| Formula | Space group | Case | Method | Conduction band minimum below the vacuum level [eV] |
|---|---|---|---|---|
| Al₂Si₂O₇ (111̄) | C2/c | terminated by 2 O, with AlO beneath, from the bulk band edges | r2SCAN | 2.3 |
| barium zinc fluoride (Ba₂ZnF₆) | Cmce | (001) surface plane, terminated by half a layer of F, with F beneath, from the bulk band edges | HSE06 | 1.2 |
| calcium nickel manganese oxide (Ca₃NiMnO₆) | R3̄c | (112̄0) surface plane, terminated by 2 Ca, with 2 O beneath, from the bulk band edges | HSE06 | 0.7 |
| ordered Hg₀.₅Cd₀.₅S (010) | Pmn2₁ | terminated by half a layer of HgS, with HgS beneath, from the bulk band edges | HSE06 | 5.1 |